Simulation summary

- CuVO4 (#15): r2SCANh calculated band gap 1.58 eV
- LiAg16Hg6RuSi8O32 (#1): HSE calculated band gap 1.55 eV
- Te6S3O20 (#6): r2SCAN+D4 calculated band gap 3.60 eV
- Mg8Cd7Sn16GeP32 (#1): HSEsol calculated band gap 1.53 eV
- chromium diboride (CrB2) (#59): r²SCAN calculated band gap 0.00 eV; vs experiment: CrB2 (P6/mmm): band gap = 0 eV (a metal, no gap)
- Na4W5S20 (#1): HSE calculated band gap 2.24 eV
- ordered Mg0.6Zn0.4O (#139): HSE calculated band gap 4.00 eV
- ordered Rb0.5K0.5NbO3 (#99): r²SCAN calculated band gap 1.98 eV
- KNi2Ga4 (P4/mmm): r²SCAN calculated band gap 0.00 eV
- ZnMoTeO6 (#18): r2SCAN+D4 calculated band gap 3.35 eV
- OsPt2Sb2As2Te2 (#29), start: HSE06: GW (G0W0@HSE06) calculated band gap 0.24 eV
- Bi4Nb10WTcO36 (#2): HSE calculated band gap 2.60 eV
- NiAs-type magnesium selenide (#194): HSE calculated band gap 3.35 eV; vs experiment: MgSe (zinc blende, F-43m): band gap = 4.05 eV (300 K)
- Nd3CuO6 (C2/m): HSE (remark: 4f levels left out) calculated band gap 2.36 eV
- LaYSiPoO4 (#57): HSE calculated band gap 2.39 eV
- Y8(CN2)3N6 (#11): HSE calculated band gap 2.60 eV